{"compound": "tetragonal Gd3Lu5Sc2H10O10", "space_group": "P-4m2, #115", "method": "HSE", "calculated least direct gap [eV]": 4.27, "calculated band gap with spin-orbit coupling [eV]": 3.90, "density [g/cm³]": 7.71, "energy above competing phases [meV/atom]": 39}
{"compound": "RbK2GaO(O2)2", "space_group": "Cmc21", "method": "HSE", "calculated least direct gap [eV]": 4.34, "calculated band gap with spin-orbit coupling [eV]": 4.28}
{"compound": "monoclinic PbAl4O8", "space_group": "C2/m, #12", "method": "HSE", "calculated least direct gap [eV]": 3.94}
{"compound": "cubic In4GeTe4", "space_group": "Pa-3, #205", "method": "HSE", "calculated least direct gap [eV]": 1.07}
{"compound": "Rb2AsI5", "space_group": "I4mm", "method": "HSE", "calculated least direct gap [eV]": 2.77}
{"compound": "rhombohedral Ca4La3CoMn7O24", "space_group": "R3, #146", "method": "HSE", "calculated least direct gap [eV]": 2.32, "density [g/cm³]": 5.59, "energy above competing phases [meV/atom]": 85}
{"compound": "tetragonal SrO2 (strontium peroxide)", "space_group": "I41/acd, #142", "method": "HSE", "calculated least direct gap [eV]": 5.28}
{"compound": "ZrMo3O8", "space_group": "P-3m1", "method": "HSE", "calculated least direct gap [eV]": 1.76}